With r2SCAN+rVV10, we obtain for Sr8RhCu2 (C2/m) a site moments (Rh) of 0.04 μB. Calculations on BaCePt2As2 (P-3m1) with r2SCAN yield a site moments (Ce) of 0.85 μB. Calculations on Tl3WI2Cl6 (P-1) with r2SCAN+U+rVV10 yield a site moments (W) of 0.74 μB and a site moments (I) of -0.06 μB. With r2SCAN, we obtain for HfFeC (P-62m) a site moments (Hf) of -0.03 μB. With r2SCAN, we obtain for CaCuGe2O6 (C2/c) a site moments (Cu) of 0.66 μB. Calculations on Rb2Ca2NpO6 (C2/m) with r2SCAN+U yield a site moments (Np) of 1.07 μB. With r2SCAN, we obtain for Ru-1212 (P4/mbm) a site moments (Ru) of 1.48 μB. Measurements on Sr2GdCu2RuO8 (P4/mmm) find an ordered moment of 1.18 μB (for Ru, approximate; moment direction disputed, neutron powder diffraction). With r2SCAN, we obtain for Ba5Pt2In (I4/mcm) a site moments (In) of -0.03 μB. With r2SCAN, we obtain for SrEu2(PO4)2 (R-3m) a site moments (Eu) of 6.75 μB. Calculations on TiNb3Mn8 (Cm) with r2SCAN yield a site moments (Ti) of -0.61 μB. Calculations on LiEuAsS3 (P21/c) with r2SCAN yield a site moments (Eu) of 6.79 μB. Calculations on K2AgU2Se6 (C2/m) with r2SCAN+rVV10 yield a site moments (U) of 1.68 μB. Calculations on L21 Ni2MnGe with r2SCAN yield a site moments (Ni) of 0.31 μB and a site moments (Mn) of 3.68 μB. Calculations on Cs2KNbBr6 (C2/m) with r2SCAN+rVV10 yield a site moments (Nb) of 1.35 μB. With r2SCAN+U, we obtain for SrW2O6 (C2/m) a site moments (W) of 0.45 μB. With r2SCAN, we obtain for LaNi3Pt2 (P6/mmm) a site moments (La) of -0.06 μB, a site moments (Ni) of 0.65 μB and a site moments (Pt) of 0.14 μB.